Computed values

Ta2WPtSi2Ge2 [Pm] by AM05 => D(E) averaged from about 0.4 eV below to about 0.4 eV above E<sub>F</sub> 0.609 states/eV per atom